Sn3PdSr2 (space group #8) was studied in PBEsol, where its polycrystalline longitudinal elastic wave velocity vl equals 3.683 km s⁻¹, its polycrystalline shear wave velocity equals 2.041 km s⁻¹ and its Debye temperature from elastic constants equals 226.3 K.
Within PET-OMat-S (machine-learned potential), K4IClBr2 (space group I-4) (remark: without LO-TO splitting) is found to have a maximum zone-center phonon frequency (no LO-TO splitting) of 136 cm^-1.
Within LDA, InB3P3As (space group #156) is found to have an E_f of -0.05 eV per atom.
Ca3AlO (space group Pm-3m) (+1% uniaxial strain along [110], other dimensions held) was studied in HSE03, where its DOS within ~0.2 eV of EF equals 0.542 states/eV per atom, its E(ε) − E(0) equals 0.816 meV/atom and its uniaxial stress (tension positive) equals 1.128 GPa.
Within WC, Zn5CdSe3Te3 (space group #156) (remark: doubtful: it includes the strain energy of another functional's geometry) is found to have an E_f of -0.48 eV per atom.
Sr3Se2Te (space group #164) was studied in N12, where its compression modulus equals 39 GPa.
Within HSE06, W5Nb3 (space group #229) (remark: doubtful: it includes the strain energy of another functional's geometry) is found to have an E_f of -0.05 eV per atom.
Within HSE12s, GeSi2C2Sn (space group #156) is found to have a DOS within ~0.2 eV of EF of 0.097 states/eV per atom.
Within r2SCAN, Al2Cu2WCr (space group #99) is found to have a mean atomic volume of 13.2 A^3/atom.
WSe3 (space group Pm-3m) (+0.8% biaxial strain in the (001) plane) was studied in SOGGA11 (remark: doubtful), where its E(ε) − E(0) equals 1.784 meV/atom.
Within PBEsol, Y2NBi (space group #129) is found to have a compression modulus of 77 GPa.
anti-CdI2-type ditantalum carbide (ε_biax = -0.8% in the (11-20) plane) was studied in r2SCAN+SOC, where its DOS within ~0.2 eV of EF equals 0.203 states/eV per atom, its E(ε) − E(0) equals 3.141 meV/atom and its mean in-plane stress σ∥ (positive = tensile) equals -4.577 GPa.
Within PBEsol, InPd2Ta (space group #123) is found to have a C13 of 149.2 GPa, a C33 of 220.2 GPa, a C44 of 83.86 GPa, a directionally averaged bare plasma frequency of 6.029 eV, an in-plane Drude plasma frequency of 6.167 eV and a c-axis Drude plasma frequency of 5.745 eV.
Within HISS, InSc4YN6 (space group #47) is found to have a calculated bandgap energy of 1.99 eV.
β-As2Te3 (space group R-3m) (-1.5% uniaxial strain along [0001]) was studied in HISS, where its calculated lowest direct bandgap equals 0.526 eV. In experiments on unstrained As2Te3 (monoclinic, C2/m), the band gap is 1.0 eV (0 K).
Within PET-OMat-S (machine-learned potential), Al3Ga2As5 (space group #119) is found to have a mean atomic volume of 23.6 A^3/atom.
Within r2SCAN, strontium aluminum tantalate (space group #148) is found to have an E_f of -3.37 eV per atom.
Within PET-OMAD-S (machine-learned potential), ZnCsAs (space group #194) is found to have a C44 of 15.91 GPa, a Voigt-Reuss-Hill Poisson ratio ν_VRH of 0.213, a polycrystalline longitudinal elastic wave velocity vl of 3.519 km s⁻¹, a polycrystalline shear wave velocity of 2.124 km s⁻¹ and a Debye temperature from elastic constants of 225.5 K.
W2IrAg (space group Pmmm) was studied in HSE06, where its DOS within ~0.2 eV of EF equals 0.386 states/eV per atom and its mean Fermi velocity ⟨vF⟩ equals 6.374 10⁵ m/s.
Within r2SCAN, Zn5S4Te (space group #156) (uniaxial strain ∥ [1-100]: -1%) (remark: without LO-TO splitting) is found to have a maximum zone-center phonon frequency (no LO-TO splitting) of 341 cm^-1.
InNi2Pt3 (space group #123) (at the lattice parameters of Pt3Ni2Au) was studied in PBEsol+SOC, where its net spin moment equals 0.26 μB per atom.
Within r2SCAN, TlRb2I3 (space group #71) (biaxially strained by +1.5% in the (001) plane, cell otherwise fixed) is found to have an E(ε) − E(0) of 1.849 meV/atom and a mean in-plane stress σ∥ (positive = tensile) of 0.395 GPa.
BiSc3SeTe5 (space group #8) was studied in r2SCAN+rVV10, where its calculated lowest direct bandgap equals 0.970 eV.
Within PBEsol, Al3Co5 (space group #229) is found to have a C44 of 130.2 GPa, a highest spin moment of any atom of 1.679 Bohr magnetons, a Voigt-Reuss-Hill Poisson ratio ν_VRH of 0.333, a polycrystalline longitudinal elastic wave velocity vl of 6.402 km s⁻¹, a polycrystalline shear wave velocity of 3.204 km s⁻¹ and a Debye temperature from elastic constants of 479.8 K.